Simulation summary

| compound | symmetry | theory | K0 [GPa] |
|---|---|---|---|
| ordered CuTa0.75Nb0.25O3 | No. 5 | PBEsol | 52 |